| Compound | Symmetry | System | Theory | Remark | Result |
|---|---|---|---|---|---|
| Sc₃InS₆ | R3, rhombohedral | - | MACE-MPA-0 (machine-learned potential) | - | modulus of rigidity (Hill average) 29.91 GPa; E_Hill 79.35 GPa; elastic constant C11 114.5 GPa; elastic constant C12 60.84 GPa; elastic constant C13 53.92 GPa; elastic constant C33 120.2 GPa |
| BaEuCu₂Ga₄ | Amm2, orthorhombic | - | AM05+U | - | magnetic moment per atom 0.90 μB/atom |
| Mg8Pt2Bi3 | Cmmm | (110) surface, 15.3 Å film | BLYP | - | WF 2.68 eV |
| BiSb3Se4Te2 | Cm | sheet, 3 layers | HSE06@PBE | doubtful | ionization potential 5.58 eV |
| TiNbMoCo | Imm2, orthorhombic | (100) facet, film 9.6 angstroms in thickness | MACE-MPA-0 (machine-learned potential) | - | surface formation energy 2.40 J m⁻² |
| Sc₃ZrGa₁₂ | P4/mmm, tetragonal | - | SOGGA | - | density of electronic states g(E) within roughly 0.4 eV on either side of the Fermi level 0.367 states/eV per atom |
| CdSnAsSb | R3m, rhombohedral | (112̄0) facet, film 4.4 angstroms in thickness | r²SCAN | - | surface formation energy 0.40 J m⁻² |
| PtCu₆ | I4/mmm, tetragonal | - | SOGGA | - | density of electronic states g(E) within roughly 0.4 eV on either side of the Fermi level 0.395 states/eV per atom |
| Hf2TiN2 | C2/m | (001) surface, 5.6 Å film | r²SCAN | - | calculated energy gap 0.00 eV |
| cubic Cs₂AgBiCl₆ | - | Pb substituting for Ag (PbAg), 1 of 4 replaced | r²SCAN | doubtful | total spin moment ms of the cell 0.249 μ_B; largest local magnetic moment (spin contribution) 0.043 μ_B |
| HfS₂ | R3̄m, rhombohedral | 2D sheet, 3-layer slab | HSE06+D3 | - | ionization potential 6.98 eV |
| Ba₂HfTe₄ | P2₁/m, monoclinic | neutral Ba vacancy (VBa) (site 1 of 2), cell size N_atoms = 28 | HSE | - | calculated widest gap in the density of states around EF 2.177 eV; calculated gap between the highest occupied and lowest unoccupied levels 0.000 eV |